Calculations on ZrV2H4 in I41/a with r2SCAN yield a density of states within about 0.4 eV of the Fermi level of 0.461 states/eV per atom.

Calculations on the (001) face of Nb (film 16.5 angstroms in thickness) with PBE yield a surface energy of 2.32 J/m². Experiment gives Nb (Im-3m) a mean surface energy of 2.1 J/m² (high temperature, near melting point).